Calculated properties

compound	symmetry	functional	result
Sr4BiO(PO4)3	No. 11	r²SCAN shifted to the HSE06 gap+SOC	RI (long-wavelength limit) 1.76; optical permittivity ε_opt 3.09; index of refraction at 589 nm 1.78; long-wavelength refractive-index anisotropy 0.037; birefringence at 589 nm 0.040; Abbe number V_d 42
CsMnBi	No. 129	r²SCAN+rVV10 shifted to the HSE06 gap	RI (long-wavelength limit) 3.01; optical permittivity ε_opt 9.06; index of refraction at 589 nm 3.92; long-wavelength refractive-index anisotropy 0.281; birefringence at 589 nm 0.243; direct-transition absorption onset at α = 1 × 10⁴ cm⁻¹ 1.36 eV
MgAu2F8	No. 82	r²SCAN shifted to the HSE06 gap	RI (long-wavelength limit) 1.68; optical permittivity ε_opt 2.82; index of refraction at 589 nm 1.71; long-wavelength refractive-index anisotropy 0.193; birefringence at 589 nm 0.211; Abbe number V_d 36
Li4Ge9O20	C2	r²SCAN shifted to the HSE06 gap	RI (long-wavelength limit) 1.75; optical permittivity ε_opt 3.05; index of refraction at 589 nm 1.77; long-wavelength refractive-index anisotropy 0.034; birefringence at 589 nm 0.035; Abbe number V_d 52